Simulation summary

At the a fit to the RPA's screening (on r²SCAN's bands) level, KZnSb (space group P63/mmc) shows an inverse screening radius of 1.10 Å⁻¹.